Computed values

| crystal | space group | theory | remark | highest-frequency Γ mode without LO–TO splitting [cm⁻¹] |
|---|---|---|---|---|
| YGaN2 | P-4m2 | PBEsol | without LO-TO splitting | 602 |
| B2 W0.5Mo0.5 | - | PBEsol | without LO-TO splitting | 188 |